Computed values

## Re₁₇Fe₁₂ in I4̄3m
DFT (r2SCAN) results
bulk modulus: 299 GPa

## Cu₂GeTe₃ in Imm2
r²SCAN+rVV10 results
bulk modulus: 59 GPa

## Fe₃Ge in Pm3̄m
DFT (r2SCAN) results
bulk modulus: 167 GPa

## Ag₂HgSiSe₂S₂ in P1
r²SCAN+rVV10 results
bulk modulus: 49 GPa

## monoclinic Cu₂GeS₃ in Cc
DFT (r2SCAN) results
bulk modulus: 82 GPa

## MnFeAs in P6̄2m
DFT (r2SCAN) results
bulk modulus: 84 GPa

## La4Ni2InB6 in R-3m
DFT (r2SCAN) results
bulk modulus: 88 GPa

## NaB₆ in Pm3̄m
DFT (r2SCAN) results
bulk modulus: 140 GPa

## Dy3P2Se in P-3m1
DFT (r2SCAN) results
bulk modulus: 90 GPa

## Zr₃TlN in Cmcm
DFT (r2SCAN) results
bulk modulus: 135 GPa

## LaRh₃Ge₂ in P6₃/mmc
DFT (r2SCAN) results
bulk modulus: 130 GPa

## Si₃As₂O₉ in P6₃/m
DFT (r2SCAN) results
bulk modulus: 29 GPa